First-principles data

| Compound | Space group | Functional | Remark | Formation energy from the elements [eV/atom] |
|---|---|---|---|---|
| lithium beryllium nitride LiBeN | #194 | r2SCAN | - | -1.0 |
| intermetallic CaLaIrCu | #38 | PBEsol | - | -0.4 |
| ZrAgSn | F-43m | PET-OMat-S (machine-learned potential) | - | -0.1 |
| Hg5Pb3S6Se2 | #156 | HSE06 | doubtful: it includes the strain energy of another functional's geometry | -0.3 |